Computed values

Al diffusion along the coincidence interface of Mo(110) with β-Si3N4(0001), matched at 15:2 surface cells, rotated by 19.5°, Si3N4 strained by 3.6% and 1.5%
functional: r2SCAN
remark: this method missed its lab check; an idealized interface
activation energy for migration of the Al–vacancy pair on Mo sites along [-111]: 2.77 eV
activation energy for migration of the Al–vacancy pair on Mo sites along [1-12]: 2.77 eV
activation energy for migration of the Al interstitial or interstitialcy along [-111]: 3.06 eV
activation energy for migration of the Al interstitial or interstitialcy along [1-12]: 2.76 eV